Calculations on Al₃In₃As₄P₂ (#8) (under 2 GPa pressure) with r2SCAN meta-GGA yield a calculated band gap of 1.51 eV. With HSE06 hybrid DFT, we obtain for spinel Al₂CdO₄ (#227) (under 4 GPa pressure) a calculated band gap of 4.61 eV.